DFT results

## CoO2, Ru substituting for Co in a sheet, 1 in 12
BEEF-vdW results
WF: 7.95 eV

## orthorhombic CoCuFeSn2 in Pmma, No. 51
vdW-DF2 results
density of states within about 0.4 eV of the Fermi energy: 0.971 states/eV per atom
spin polarization near the Fermi level: -17.21 %
maximum spin magnetic moment on a single atom: 1.734 μB

## rhombohedral Sb2Se2Te in R-3m, No. 166, Hf_Sb, site fraction 1/14
HSE06+D3(BJ) results
calculated widest band gap in the vicinity of the Fermi level: 0.946 eV
calculated highest occupied to lowest unoccupied eigenvalue gap: 0.000 eV

## pyrite PdN2 in Pa-3, (110) surface, 3.4 Å film
DFT (r2SCAN) results
electron affinity: 4.62 eV

## MgMn2Rh3 in P4/mmm, neutral Rh-on-Mn antisite, 24-atom cell, from the pure elements
DFT-PBEsol results
E_form: 1.03 eV

## Sr2FeTaO6 in P21/c, (010) surface, 8.4 Å film
DFT (r2SCAN) results
remark: not the ground state
maximum spin magnetic moment on a single atom: 4.059 μB

## rhombohedral O6TaTiV2 in R3, No. 146, neutral vanadium antisite on the Ti site, 40-atom supercell
r2SCAN+rVV10 results
density of states within about 0.4 eV of the Fermi energy: 0.356 states/eV per atom
spin polarization near the Fermi level: 19.43 %
net spin magnetic moment per cell: 22.99 μB
maximum spin magnetic moment on a single atom: 2.173 μB

## trigonal C2Ge2Si3Sn in P3m1, No. 156, neutral V_Sn (site 2 of 2), 48-atom supercell, referenced to the pure elements
DFT (r2SCAN) results
E_form: 1.08 eV